Computed values

## SiF2 on the hydroxylated (-111) facet of monoclinic-phase HfO2 bearing both terminal (2.3 nm⁻²) and bridging (2.3 nm⁻²) OH, coverage 0.76 per nm², intact
rev-vdW-DF2//r2SCAN+rVV10 results
remark: not checked against measurements
electronic adsorption energy ΔE_ads, exothermic negative: -1.78 eV

## gas-phase dissociation SnF4(thf)⁺ (in loosely held pieces) → SnF4 + THF⁺, thf: tetrahydrofuran
ωB97M-V//ωB97X-D3(BJ) results
remark: not checked against measurements
dissociation energy at 0 K: 0.26 eV

## amorphous SiO2 with 4.1 OH per nm², reaction O-H* + Ru(EtCp)2 → O-Ru(EtCp)* + EtCpH (Ru(EtCp)2 = bis(ethylcyclopentadienyl)ruthenium) at a full inhibitor layer of butyltrihydroxysilane (bound by Si(nBu)(OH)3 + H* → SiC4H11O2* + H2O; 2.8 per nm²), 1.45 nm² cell
HSE06-D3(BJ)//r2SCAN+rVV10 results
remark: not checked against measurements; one patch of a glass that a learned potential made; the slab has a lower form
E(adsorbed products) − E(separated reactants): 1.86 eV
energy of the separated products relative to the separated reactants: 1.71 eV

## wurtzite AlN with Ca on 8.33% of the cation sites and Hf on 8.33% of the cation sites, (0001) film at +1% biaxial strain, one quasi-random Al40Ca4Hf4N48 cell
r2SCAN+rVV10 results
average Born effective charge of Al perpendicular to the c axis: 2.58 e
average Born effective charge of Al along the c axis: 2.73 e
average Born effective charge of Ca perpendicular to the c axis: 2.14 e
average Born effective charge of Ca along the c axis: 2.32 e
average Born effective charge of Hf perpendicular to the c axis: 3.54 e
average Born effective charge of Hf along the c axis: 4.13 e

## N on O's site in amorphous InGaZnO4 (cooled at 3 K/ps), at an O site originally bonded to Ga at 1.84 Å, Ga at 1.86 Å, In at 2.20 Å
HISS results
remark: a learned potential made the glass; not checked against measurements, and a related check on crystals missed; a single hole may be bound too weakly; one site in one model; includes a lasting rearrangement of the glass
(1+/0) CTL below the CBM: 1.97 eV
(1+/0) CTL above the VBM: 1.69 eV

## interstitial O at the asymmetric 53° grain boundary (12 -10 -2 3)/(-4 -6 10 13) in hcp Ru, site ranked 30 of 161 from the most stable by a learned potential, 0.77 solute atoms per nm²
PBEsol results
remark: not checked against measurements
segregation energy E_seg, referenced to the lowest-energy site in bulk Ru (negative means segregation is favorable): -1.80 eV

## Pca2₁ HfO2 with 6.25% Dy on cation sites, compensated by vacancies on 1.56% of O sites, stress-free, one quasi-random Hf30Dy2O63 cell
r2SCAN+rVV10 results
mass density ρ: 10.358 g/cc
ω_eff of the polar phonons: 304 cm⁻¹

## *CH3C(CH2)(CH3)N → *CH3C(CH2)CH3 + *N over W(110)
optB88-vdW//rev-vdW-DF2 results
remark: not checked against measurements
reaction energy relative to isolated adsorbed species, without coadsorbate interactions: -0.42 eV

## clean TiN(100) surface, Ta atom (bonded to 5 N, and to N of the surface) of intact adsorbed Ta(NMe2)5, coverage 0.86 per nm²
RPBE ΔSCF on r2SCAN+rVV10 geometries results
remark: its lab check passed, but had no case like this; its calibration, in a metal, may not carry over; less sure for a transition metal in a compound
binding energy Eb of the tantalum 4f7/2 level with respect to the Fermi energy after calibration to one experimental line: 24.21 eV

## amorphous 1:2:1 indium-gallium-zinc oxide, Ga atom (neighbours O at 1.78, 1.79 and 1.89 Å; nearest metal Zn at 2.73 Å; 1.83 Å from the defect) at an O vacancy holding one H (charge 0; as H on metal; the missing O was bonded to 1 In and 2 Ga; nearest metals In at 1.5 Å, Ga at 1.8 Å, Zn at 2.3 Å, Ga at 2.8 Å and Zn at 3.7 Å)
HSE06 on r2SCAN geometries results
remark: not checked against measurements; a learned potential made the glass; this method's Ga and In couplings were 30 to 70% too small in two measured radicals; the isotropic part lacks core polarization; this form is never the stable one in HSE06
⁶⁹Ga Fermi-contact hyperfine constant: 451 MHz
principal hyperfine parameter Aii(⁶⁹Ga), smallest by absolute value: 400 MHz
principal ⁶⁹Ga hyperfine coupling constant of intermediate magnitude: 406 MHz
⁶⁹Ga hyperfine tensor eigenvalue of greatest magnitude: 546 MHz

## amorphous 1:1:4 indium-gallium-zinc oxide, O atom (bonded to 1 Ga and 3 Zn at 1.78 to 2.38 Å), defect-free, quenched sample 3
r2SCAN with semicore states results
remark: such values missed their lab check; a learned potential made the glass
C_Q (e²qQ/h) of ¹⁷O: -4.48 MHz

## gaseous Rh(NH2)3, name: triamidorhodium
ωB97M-V//ωB97X-D3(BJ) results
ΔE_relax (cation, neutral geometry → cation geometry): -0.01 eV

## P-doped silica glass (PSG, atomic P/Si = 1/8, Si32P4O74 supercell), reaction P-O + NH3 → P-NH2 + H-O of one molecule with one P-O bond, at one 1.58 Å bond picked for a low product, with the attacked P bonded to 4 O, and the leaving O to 1 P and 1 Si at an angle of 147° to the bond
PBE0-D3(BJ) on r2SCAN+rVV10 geometries results
remark: the glass is a bond-switching model; the highest of 2 saddles; the H passes by way of another atom; a higher saddle may lie on the way
theoretical band gap Eg at Γ for the transition structure: 6.96 eV

## Lu adatom on the CrB-type LuSi(001) surface with mixed Lu/Si termination, ideal cut
r²SCAN results
remark: not checked against measurements; uses lower magnetic states in which it wasn't relaxed; this ideal face wouldn't be stable in equilibrium
effective formation energy E_f,eff at T = 300 °C, referenced to the stoichiometric bulk: 1.64 eV

## Ta(NtBu)(NEt2)3 adsorbed on bare Cu2O(111), coverage 0.81 per nm², intact
rev-vdW-DF2//r2SCAN+rVV10 results
remark: not checked against measurements; the surface is metastable, as it has a lower form
electronic adsorption energy ΔE_ads, exothermic negative: -2.31 eV

## the gas-phase reaction Al(CH2CHCH2)(C2H5)2 → AlH(CH2CHCH2)(C2H5) + C2H4
r2SCAN+rVV10//PBE0-D3(BJ) results
remark: the same calculation in ωB97M-V missed its lab check
enthalpy of reaction at 298 K: 125.6 kJ/mol

## InAs (F-43m) at a substitutional Ge doping level of 6.6×10²⁰ cm⁻³ (As-site dopant fraction x = 3.7%), periodic array of neutral dopants, at the undoped r2SCAN+rVV10 lattice, no spin-orbit coupling
TASK on r2SCAN geometries results
remark: the same calculation in HSE06 missed its lab check
theoretical ΔEg on doping (host-like band edges): -0.074 eV

## initially bare NiAl(110), after adsorbing 4.3 Cl per nm², reaction HCl(g) → Cl(surface) + 1/2 H2(g), 0.92 nm² cell
r2SCAN+rVV10 results
remark: this method missed its lab check
integral reaction energy at this coverage, averaged from zero coverage: -1.18 eV

## amorphous 3:2:1 indium-gallium-zinc oxide, O atom (neighbours Ga at 1.80 Å (which has 4 O), Zn at 1.95 Å (5 O), Ga at 2.10 Å (6 O); 2.88 Å from the defect) at interstitial H (charge -1; as H on metal; nearest metals In at 1.9 Å, In at 2.0 Å, Ga at 2.8 Å, Ga at 3.0 Å and In at 3.5 Å)
r²SCAN results
remark: such values missed their lab check; a learned potential made the glass; the structure isn't a minimum in HSE06; usually not the lowest form at this charge
C_Q (e²qQ/h) of ¹⁷O: -3.62 MHz
quadrupolar asymmetry parameter ηQ: 0.71

## gaseous IrF3
r2SCAN-D4//PBE0-D3(BJ) results
energy of the broken-symmetry singlet relative to the triplet: 33.3 kJ/mol

## polar Pca2₁ phase of HfO2 with 12.5 cat.% Ce, stress-free, one quasi-random Hf28Ce4O64 cell, uniform polarization reversal through the tetragonal structure
r²SCAN results
remark: the same calculation in r2SCAN+rVV10 missed its lab check; real films switch at far lower fields
homogeneous-switching coercive field from the path's steepest slope, forward: 14.9 MV/cm
ideal coercive field from the steepest point of the switching energy profile, backward: 14.3 MV/cm

## Cl at the Σ7 (111) twist grain boundary in fcc Cu, 0.86 solute atoms per nm²
r²SCAN results
remark: this method missed its lab check
segregation energy at the most stable site, relative to the most stable site in bulk Cu (negative = bound): -0.61 eV

## bare TiN(100) vs. a-HfO2, σ(OH) = 6.7 nm⁻², initial uptake of tetrakis(dimethylamido)hafnium after the inhibitor butylphosphonic acid (100 Pa; a full layer wherever it stays), precursor at 10 Pa
transition-state theory on rev-vdW-DF2//r2SCAN+rVV10 (no better than guessing on published processes) results
remark: this method missed its lab check on sticking probabilities; first steps on ideal surfaces, not a film's selectivity; one patch of a glass that a learned potential made; this approach missed its lab check on selectivity; uptake on HfO2 is rough; uptake on TiN(100) may be too low
decades of uptake selectivity, TiN(100) over HfO2, at 150 °C: -79.2
decades of uptake selectivity, TiN(100) over HfO2, at 250 °C: -64.0
decades of uptake selectivity, TiN(100) over HfO2, at 350 °C: -53.7

## amorphous Ga-Zn oxide (Ga:Zn = 1:1), Zn atom (neighbours O at 1.97, 1.99, 1.99 and 2.04 Å; nearest metal Ga at 2.77 Å; 5.29 Å from the defect) at an O vacancy (charge +1; the missing O was bonded to 2 Ga and 1 Zn; nearest metals Ga at 1.5 Å, Ga at 2.0 Å, Zn at 2.1 Å, Ga at 3.3 Å and Ga at 3.4 Å)
LAK on r2SCAN geometries results
remark: not checked against measurements; a learned potential made the glass; the isotropic part lacks core polarization; this form is never the stable one in HSE06
isotropic part of the ⁶⁷Zn hyperfine interaction: 11.2 MHz
⁶⁷Zn hyperfine principal value (smallest in magnitude): 10.6 MHz
⁶⁷Zn hyperfine tensor eigenvalue of second-largest magnitude: 10.7 MHz
principal ⁶⁷Zn hyperfine coupling constant of largest magnitude: 12.2 MHz

## CH2CCHCH on the (111) surface of iridium
rev-vdW-DF2 results
total net Bader charge summed over the adsorbate atoms: -0.41 e
change in work function due to adsorption of one adsorbate per 1.03 nm²: -0.77 eV
harmonic ν_max of the adsorbate: 3040 cm⁻¹

## short-circuited Pt(111)/Pca2_1-Hf0.5Zr0.5O2(001)/Pt(111) heterostructure, 8 cation planes thick, ordered alloy, fcc Pt strained to fit the film, abrupt single-domain model, polarization counted from cubic fluorite
PBEsol on r2SCAN+rVV10 geometries results
remark: not checked against measurements; the electrode is strained by up to 5.7%; an electrode reconstructed
out-of-plane electric field E_film (negative if opposed to the polarization P): 0.7 MV/cm

## corundum (aluminium oxide), silicon-on-aluminum substitution paired with the oxygen vacancy (Si_Al–V_O), charge 0, spin 1/2, about C1 symmetry, nucleus: O with 4 Al at 1.83 to 2.02 Å, 4.35 Å from the atom with the most spin
HSE06 results
remark: this charge is never the stable one
isotropic hyperfine interaction with the oxygen-17 nucleus: -85.6 MHz
anisotropic part b of the ¹⁷O hyperfine interaction (A∥ = a_iso + 2b): -7.72 MHz
¹⁷O quadrupole coupling constant: 2.34 MHz
electric field gradient asymmetry parameter: 0.49
net spin within the atom's Voronoi cell: 0.057 electrons
net s-electron spin within the atom's projector augmented-wave sphere: 0.009 electrons

## Si (Fd-3m), Sb on Si's site at the intrinsic stacking fault on (111), charge 0, with its carrier, as in a heavily doped crystal, relative to its site in the bulk
r2SCAN (VASP) results
remark: not checked against measurements; may be wrong, to judge by measurements
segregation energy in a hexagonally stacked layer 0.4 Å from the fault centre: -0.069 eV
segregation energy in a hexagonally stacked layer 2.8 Å from the fault centre: -0.036 eV
site energy at 3.6 Å from the fault center (cubic stacking): -0.017 eV
site energy at 5.9 Å from the fault center (cubic stacking): 0.006 eV
site energy at 9.8 Å from the fault center (cubic stacking): -0.001 eV

## reaction AlH(Cp)* → AlH* + (Cp)* on Al/Co-terminated CoAl(110)
r2SCAN+rVV10//rev-vdW-DF2 results
remark: this method puts whole depositions too far uphill; the slab's lower magnetic state isn't used
reaction energy relative to isolated adsorbed species, without coadsorbate interactions: 0.37 eV

## non-crystalline Si2N2O, reaction Si-O + NH3 → Si-NH2 + H-O of one molecule with one Si-O bond, mean over 3 typical bonds
r2SCAN+rVV10 results
remark: this method missed its lab check on reaction energies; a learned potential made the glass; at some sites the attacked bond doesn't fully break
reaction energy ΔE referenced to the isolated molecule and the bare glass, negative if favorable: 1.46 eV

## otherwise H-covered GaN(0001), strained by −3.0% in its plane, reaction CH3* + H* → CH4(g) (recombinative desorption) at two neighbouring top atoms (Ga-CH3 and Ga-H), H on three top atoms in four, 0.99 nm² cell
transition-state theory on r2SCAN+rVV10 results
remark: this method missed its lab check on barriers
log10 of k in 1/s for the activated step at a temperature of 700 °C: 0.1
log10 of k in 1/s for the activated step at a temperature of 900 °C: 2.3
log10 of k in 1/s for the activated step at a temperature of 1100 °C: 3.9

## gas-phase dissociative ionization e⁻ + MeSH → CH2SH + H⁺ + 2 e⁻, parent molecule: methanethiol
B2GP-PLYP-D3(BJ)//ωB97X-D3(BJ) results
remark: not checked against measurements
Eth (thermochemical, 0 K): 17.51 eV